Computed values

BaIn2Ge2As2 (space group P-3m1)
functional: HSE06 with spin-orbit coupling
inversion energy by HSE06 (negative if inverted): -0.26 eV